{"formula": "B2 VRu", "xc": "HSE", "density of states within about 0.2 eV of the Fermi level [states/eV per atom]": 1.222, "mean Fermi velocity [10⁵ m/s]": 3.908}
{"formula": "SrCu2In5", "sg": "C2/m", "xc": "HSE12", "density of states within about 0.2 eV of the Fermi level [states/eV per atom]": 0.244}